Computed values

HSE06 run on hexagonal Al₄SiC₄, +1% uniaxial deformation along [11̄00] finished: lowest zone-centre optic mode frequency (negative when imaginary) = 84.78 1/cm
HSE12s run on YAuZnAl2 (space group I4mm) finished: lowest zone-centre optic mode frequency (negative when imaginary) = 87.19 1/cm
r2SCAN run on SnAu₈ (space group #139) finished: lowest zone-centre optic mode frequency (negative when imaginary) = 34.84 1/cm
r2SCAN run on Rb₂Te (space group #129) finished: lowest zone-centre optic mode frequency (negative when imaginary) = 31.92 1/cm
r2SCAN run on Ca2ZrSnN4 (space group P2/m), at 4 GPa finished: lowest zone-centre optic mode frequency (negative when imaginary) = 103.2 1/cm
r2SCAN run on Sn₂CSi₅ (space group #111) finished: lowest zone-centre optic mode frequency (negative when imaginary) = 82.99 1/cm
r2SCAN run on Ag2GaBO4 (space group I-4), -0.75% biaxial strain in the (001) plane finished: lowest zone-centre optic mode frequency (negative when imaginary) = 63.53 1/cm
LDA run on tetradymite Bi₂Te₂S finished: lowest zone-centre optic mode frequency (negative when imaginary) = 40.55 1/cm
r2SCAN run on Ga₆NP₅ (space group #25) finished: lowest zone-centre optic mode frequency (negative when imaginary) = 75.29 1/cm, Tr(κ_L)/3 at 300 K = 25.23 W m⁻¹ K⁻¹, isotopically pure lattice thermal conductivity κ_pure at 300 K, averaged over x, y and z = 26.04 W m⁻¹ K⁻¹
PBEsol run on ordered K₀.₅Rb₀.₅TlO (space group #8), -0.8% isotropic strain within the (010) plane finished: lowest zone-centre optic mode frequency (negative when imaginary) = 50.43 1/cm, mean electronic dielectric constant ε_∞ = 5.147, directionally averaged long-wavelength refractive index = 2.269
MACE-MPA-0 (machine-learned potential) run on AlZnPt₂Sr (space group #119) finished: lowest zone-centre optic mode frequency (negative when imaginary) = 77.34 1/cm
r2SCAN run on AuLiH₂ (space group #166), -2% uniaxial deformation along [112̄0] finished: lowest zone-centre optic mode frequency (negative when imaginary) = 219.8 1/cm